Calculated properties

Calculations on N2Pb3Sr7 (#53) (temperature: 300) with Boltzmann equation in PET-MAD, on a structure that the potential relaxed and DFT didn't (remark: without scattering by electrons; metallic, and in good metals electrons carry most of the heat; the lattice part leaves out scattering by electrons, so may be too high) yield a mean lattice thermal conductivity at 300 K by the Boltzmann equation in a learned potential of 1.17 W/(m K), a lattice thermal conductivity in its best direction at 300 K by the Boltzmann equation in a learned potential of 1.50 W/(m K), a lattice thermal conductivity in its worst direction at 300 K by the Boltzmann equation in a learned potential of 0.90 W/(m K), a ratio of the best direction's lattice thermal conductivity to the worst's at 300 K by the Boltzmann equation in a learned potential of 1.66, a mean lattice thermal conductivity with one isotope of each element at 300 K by the Boltzmann equation in a learned potential of 1.17 W/(m K) and a lattice thermal conductivity along a at 300 K by the Boltzmann equation in a learned potential of 1.50 W/(m K).
With a model fitted to full electron-phonon transport (PBEsol, on bands fitted to HSE06's), we obtain for BaLi2SnTe4 (#121) a best power factor with electrons, as a mean over directions, by a model fitted to full matrix elements of 4.3 μW/(cm K²).
Calculations on NbTi3 (#59) with r2SCAN meta-GGA yield a density of 5.63 g/cm³, an energy above competing phases of 70 meV/atom, a cohesive energy of 5.05 eV/atom and a states at Fermi level of 1.14 per eV per atom.
With r2SCAN meta-GGA, we obtain for YCo2SiC (Cmcm) a highest vibration at Γ, without the longitudinal shift of 919 cm⁻¹, a lowest optical vibration of 151 cm⁻¹ and a frequency of Y in step with its own copies of 179.1 cm⁻¹.